Crystal; Symmetry; System; Functional; Remark; Calculated E_LUMO − E_HOMO [eV]
K2FeGeTe4; No. 121; Cu_Fe, 1 out of 4; GAM; -; 0.000
YbF3; No. 62; -; HSE06; 4f levels left out; 9.976